DFT results

Q: What does DFT-r2SCAN give for non-crystalline NiSiP (atomic ratio Ni:Si:P = 66:27:7) (remark: a learned potential made the glass; some cells are partly ordered)?
A: The KG electrical resistivity at 300 K is 158 micro-ohm cm.

Task: estimate the DFT-r2SCAN result for amorphous Ta76Ti24 (remark: a learned potential made the glass; some cells are partly ordered).
Answer: KG electrical resistivity at 300 K 147 micro-ohm cm

Task: estimate the DFT-r2SCAN result for MoWSiB glass (atomic ratio Mo:W:Si:B = 34:16:10:40) (remark: a learned potential made the glass).
Answer: KG electrical resistivity at 300 K 172 micro-ohm cm

Task: estimate the DFT-r2SCAN result for non-crystalline ZrTiB (atomic ratio Zr:Ti:B = 77:16:7) (remark: a learned potential made the glass; some cells are partly ordered).
Answer: KG electrical resistivity at 300 K 157 micro-ohm cm

Q: What does DFT-r2SCAN give for amorphous W50B26Ta24 (remark: a learned potential made the glass)?
A: The KG electrical resistivity at 300 K is 174 micro-ohm cm.

Q: What does DFT-r2SCAN give for amorphous Ni67Ir22Ta11 (remark: a learned potential made the glass; some cells are partly ordered)?
A: The KG electrical resistivity at 300 K is 103 micro-ohm cm.

Task: estimate the DFT-r2SCAN result for amorphous Cu50Mo50 (remark: a learned potential made the glass; the alloy has partly unmixed; some cells are partly ordered).
Answer: KG electrical resistivity at 300 K 125 micro-ohm cm

Q: What does DFT-r2SCAN give for non-crystalline MoSi (atomic ratio Mo:Si = 74:26) (remark: a learned potential made the glass)?
A: The KG electrical resistivity at 300 K is 153 micro-ohm cm.

Task: estimate the DFT-r2SCAN result for non-crystalline ZrCuAl (atomic ratio Zr:Cu:Al = 67:28:5) (remark: a learned potential made the glass).
Answer: KG electrical resistivity at 300 K 165 micro-ohm cm

Q: What does DFT-r2SCAN give for non-crystalline ZrIrSiP (atomic ratio Zr:Ir:Si:P = 56:14:5:25) (remark: a learned potential made the glass)?
A: The KG electrical resistivity at 300 K is 232 micro-ohm cm.

Task: estimate the DFT-r2SCAN result for amorphous Mo72Ni28 (remark: a learned potential made the glass).
Answer: KG electrical resistivity at 300 K 106 micro-ohm cm

Q: What does DFT-r2SCAN give for non-crystalline Mg7Ga2Zn (remark: a learned potential made the glass)?
A: The KG electrical resistivity at 300 K is 68.7 micro-ohm cm.

Q: What does DFT-r2SCAN give for non-crystalline ZrWAl (atomic ratio Zr:W:Al = 54:28:18) (remark: a learned potential made the glass)?
A: The KG electrical resistivity at 300 K is 160 micro-ohm cm.

Q: What does DFT-r2SCAN give for non-crystalline NiLaP (atomic ratio Ni:La:P = 69:25:6) (remark: a learned potential made the glass)?
A: The KG electrical resistivity at 300 K is 237 micro-ohm cm.

Q: What does DFT-r2SCAN give for amorphous Ni64B36 (remark: a learned potential made the glass)?
A: The KG electrical resistivity at 300 K is 146 micro-ohm cm.